(0 1 0)-oriented GeSiO<sub>4</sub> surface (space group Cmmm, orthorhombic), 9.2 Å thick by PBE (remark: doubtful: it includes the strain energy of another functional's geometry) → E<sub>surf</sub> 1.02 J/m2